HSE06 on r2SCAN geometries gives the recoil ejection of SiCl from the surface of Si(111):H (1 H per top Si) after H → Cl exchange at 7.8 sites/nm² (recoil group: whole SiCl, direction: outward normal, Si-Si bonds to surface: 3, depth of group's Si below highest atom: 2.06 Å, cell: 1.15 nm², temperature: 0 K) (remark: the same calculation in r2SCAN missed its lab check on differences between elements' cohesive energies) a frozen-atom removal energy (to take neutral SiCl far away with every atom frozen) of 6.22 eV.

HSE06 on r2SCAN geometries predicts that the recoil ejection of OH from the surface of amorphous HfO2 with 6.7 OH per nm² (outward momentum normal to the surface imparted to the entire OH moiety, attached via 1 O–Hf bond with its O lying 0.54 Å beneath the topmost atom, 1.19 nm² simulation cell, 0 K) (remark: not checked against measurements; a learned potential made the glass) has a frozen-atom removal energy (to take neutral OH far away with every atom frozen) of 5.81 eV.

r2SCAN+rVV10 on r2SCAN geometries gives the recoil ejection of Cl from the surface of slab of Si0.5Ge0.5(100)-(2×1) with each dimer atom capped by a single H and HCl subsequently added at an areal density of 1.6 nm⁻² (momentum imparted along the outward normal to the topmost atom, Cl, held to the surface by 1 Cl-Si bond, 1.22 nm² surface cell at 0 K) (remark: not checked against measurements) a frozen-atom removal energy (to take neutral Cl far away with every atom frozen) of 4.23 eV.

RPBE on r2SCAN geometries gives the recoil ejection of CH3 from the surface of α-cristobalite SiO2(101) with 4.9 Si-CH3 per nm² (outward momentum normal to the surface imparted to the entire CH3 moiety, attached via 1 C–Si bond with its C lying 0.70 Å beneath the topmost atom, 1.63 nm² simulation cell, 0 K) (remark: not checked against measurements) a frozen-atom removal energy (to take neutral CH3 far away with every atom frozen) of 4.21 eV.

HSE06 on r2SCAN geometries predicts that the recoil ejection of H from the surface of β-Si3N4(0001) with 6.0 Cl and 6.0 NH per nm² (1.50 nm² slab at 0 K, H launched along the outward normal from 1.01 Å below the top atom, 1 bond to substrate N) (remark: not checked against measurements) has a frozen-atom removal energy (to take neutral H far away with every atom frozen) of 5.11 eV.

PBEsol on r2SCAN geometries predicts that the recoil ejection of O from the surface of bare α-Al2O3(1-102) (outermost O atom with 3 O-Al bonds to the surface, recoil along the outward surface normal, 1.22 nm² cell, 0 K) (remark: not checked against measurements) has a frozen-atom removal energy (to take neutral O far away with every atom frozen) of 9.64 eV.

RPBE on r2SCAN geometries predicts that the recoil ejection of Cu from the surface of clean Cu(111) (kick along the outward normal to the Cu atom, which has 9 Cu-Cu bonds to the surface and is outermost, 0.66 nm² cell at 0 K) (remark: the same calculation in r2SCAN missed its lab check on differences between elements' cohesive energies) has a frozen-atom removal energy (to take neutral Cu far away with every atom frozen) of 3.53 eV.

r2SCAN meta-GGA gives the recoil ejection of H from the surface of H/W(110) at a coverage of 4.7 atoms/nm² (outermost H atom with 3 H-W bonds to the surface, recoil along the outward surface normal, 0.85 nm² cell, 0 K) (remark: this method missed its lab check on differences between elements' cohesive energies) a frozen-atom removal energy (to take neutral H far away with every atom frozen) of 3.17 eV.

HSE06 on r2SCAN geometries gives the recoil ejection of Ge from the surface of bare Ge(100), with buckled dimers (p(2×2)) (kick 25° from the outward normal at a random open azimuth to the Ge atom, which has 3 Ge-Ge bonds to the surface and is outermost, 1.28 nm² cell at 0 K) (remark: the same calculation in r2SCAN missed its lab check on differences between elements' cohesive energies) a frozen-atom removal energy (to take neutral Ge far away with every atom frozen) of 5.24 eV.

RPBE on r2SCAN geometries gives the recoil ejection of O from the surface of bare α-MoO3(010) (momentum imparted along the outward normal to the topmost atom, O, held to the surface by 1 O-Mo bond, 1.29 nm² surface cell at 0 K) (remark: not checked against measurements; may be a few % off, from the pseudopotentials) a frozen-atom removal energy (to take neutral O far away with every atom frozen) of 6.77 eV.

PBEsol on r2SCAN geometries predicts that the recoil ejection of OH from the surface of amorphous Si2N2O with 1.7 NH2, 3.4 OH and 3.4 NH per nm² (outward momentum normal to the surface imparted to the entire OH moiety, attached via 1 O–Si bond with its O lying 1.02 Å beneath the topmost atom, 1.18 nm² simulation cell, 0 K) (remark: not checked against measurements; a learned potential made the glass) has a frozen-atom removal energy (to take neutral OH far away with every atom frozen) of 6.33 eV.

PBEsol on r2SCAN geometries predicts that the recoil ejection of N from the surface of bare AlN(10-10) (kick 50° from the outward normal at a random open azimuth to the N atom, which has 3 N-Al bonds to the surface and is outermost, 0.93 nm² cell at 0 K) (remark: not checked against measurements) has a frozen-atom removal energy (to take neutral N far away with every atom frozen) of 9.28 eV.

RPBE on r2SCAN geometries predicts that the recoil ejection of TiO from the surface of initially bare TiN(100), then modified (N replaced by 2 O: 2.8 per nm²) (kick along the outward normal to the group TiO as a whole, which has 3 Ti-N and 2 Ti-O bonds to the surface and whose Ti lies 1.64 Å below the highest atom, 0.71 nm² cell at 0 K) (remark: not checked against measurements) has a frozen-atom removal energy (to take neutral TiO far away with every atom frozen) of 5.91 eV.